DFT results

HSE06 on r²SCAN geometries run on SiC [F-43m], inclusion of four hexagonally stacked layers on (111), both faces together finished: electron potential-energy step across the fault, towards the cation face = 0.505 eV